At the EAM (force field) level, tetragonal Ti-Co-Al compound TiCo2Al2 (I4/mmm, #139) (biaxial ε∥ = +2%, (001) plane) shows a strain energy of 1.720 meV/atom and a direction-averaged in-plane stress σip (positive for tension) of 0.862 GPa.
According to PBE, rhombohedral iron nickel oxide (Fe5NiO8) (R-3m, #166) (biaxial ε∥ = +0.5%, (0001) plane) (remark: not the ground state) has a lattice parameter along the a axis of 5.990 Å, a lattice parameter c of 14.64 Å, a mass per unit volume of 5.101 g/cm3, an average nearest-neighbour interatomic distance of 1.962 Å, a shortest Fe–neighbor distance in the first coordination shell of 1.915 Å and a longest Fe bond length in the first coordination shell of 2.075 Å.